{"compound": "Cu_Ga defect near the interface between amorphous SiO2 and the amorphous InGaZnO4 beneath it", "system": "2.8 Å into the a-InGaZnO4 from interface 1", "method": "HISS", "remark": "one site in one model; a metastable level in HSE06; includes a wider rearrangement of the stack", "(0/-1) charge transition level above the VBM of amorphous InGaZnO4 [eV]": 1.22}